Computed values

According to RPBE, diffusion of the interstitial C along the coincidence interface of tetragonal MoSi2(110) with N-terminated wurtzite AlN(000-1) (near-coincidence 4:9 cell, rotated through 0.1°, AlN layer under -2.8% and -3.1% in-plane strain) (remark: the same calculation in r2SCAN missed its lab check; an idealized interface) has a segregation energy referenced to the identical defect in bulk MoSi2 (negative values favor segregation) of -3.15 eV.